| Crystal | Space group | System | Theory | Result |
|---|---|---|---|---|
| famatinite-type Cu3AsSe4 | - | Ta_Cu defect (site 2 of 2), 1 in every 15 substituted | r2SCAN | cell length a 5.593 Å; c-axis length 11.30 Å; average distance from the dopant site to its 4 nearest neighbors 2.406 Å; volume change per atom 3.257 % |
| Pd2Sc3Ge4 | C2/m | As_Ge defect (9-fold site), 1 in every 12 substituted | r2SCAN | cell length a 10.58 Å; cell length b 4.071 Å; c-axis length 7.930 Å; average distance from the dopant site to its 9 nearest neighbors 2.755 Å; volume change per atom -0.027 % |